Calculated properties

When AuNiSbSn(11-20) (P3m1) (thickness t = 8.2 Å) is calculated with HISS+SOC, the calculated band gap is 0.00 eV. When Ni3Sb (I4/mmm) is calculated with HISS, the calculated band gap is 0.00 eV. We ran HSEsol on the (010) surface of Cd2HgS2Se (Imm2) (4.2 Å film) and found that its calculated band gap is 2.43 eV. When CoPt2 (Cmcm) is calculated with DFT-PBEsol, the calculated band gap is 0.00 eV. When Ir2Pt(0 0 1) (Cmcm) (thickness t = 9.6 Å) is calculated with DFT-HSE06, the calculated band gap is 0.00 eV. We ran PBEsol+DMFT on Cr2C (dichromium carbide) (I4/mcm) and found that its calculated band gap is 0.00 eV. When Ag3AlMg4 (P4/mmm) is calculated with DFT (LDA), the calculated band gap is 0.00 eV. We ran DFT-HSE06 on CoFe5Ni4(1 0 1) (P4/m) (thickness t = 8.9 Å) and found that its calculated band gap is 0.00 eV. We ran DFT-r2SCAN on AsCu3Te4 (Fmm2) and found that its calculated band gap is 0.00 eV. When F6GeK2Mn(10-10) (R-3) (thickness t = 7.0 Å) is calculated with HSE12, the calculated band gap is 5.30 eV. When CoYb3 (Pnma) is calculated with DFT-HSE06, the calculated band gap is 0.00 eV. We ran DFT-HSE06 on BiBrMnS2(1 0 0) (C2/m) (thickness t = 18.7 Å) (remark: not the ground state) and found that its calculated band gap is 1.26 eV. We ran DFT-HSE06 on a slab model of the (11-20) surface of CuKTe (approximately 11 Å thick, indexed in the ordered unit cell, with Na on the outermost K sites) and found that its calculated band gap is 2.14 eV. We ran HSE06+D3 on HfS6SnZr (R3) and found that its calculated band gap is 1.47 eV. We ran HSEsol on ZrTiSi2O8 (I-4) and found that its calculated band gap is 4.05 eV. We ran PBEsol+D3(BJ) on rock-salt potassium bromide(0 0 1) (thickness t = 19.7 Å) and found that its calculated band gap is 4.79 eV. Experimentally, bulk KBr (Fm-3m) has a band gap of 7.4 eV. We ran DFT-HSE06 on AlCaCu2(10-10) (P63/mmc) (thickness t = 7.3 Å) and found that its calculated band gap is 0.00 eV. We ran PBEsol+DMFT on Fe4MnNiPd2 (P4/mmm) and found that its calculated band gap is 0.00 eV. When ordered Mg0.5Zn0.5Te(1 0 0) (Pnma) (thickness t = 11.2 Å) is calculated with DFT-PBEsol, the calculated band gap is 1.23 eV. When Li2MgNa2Te4Zn (Cm) is calculated with PBE0, the calculated band gap is 2.68 eV. We ran DFT-PBEsol on Br2Cl4Cs2LaNa (I4/mmm) and found that its calculated band gap is 4.67 eV. When Ga2SSe2(0 1 0) (Cm) (thickness t = 5.6 Å) is calculated with DFT-r2SCAN, the calculated band gap is 2.09 eV. When the (010) surface of CdZn2O3 (Cc) (10.1 Å film) is calculated with DFT-r2SCAN, the calculated band gap is 1.00 eV. We ran DFT (LDA) on AgAuIn4 (P4/mmm) and found that its calculated band gap is 0.00 eV.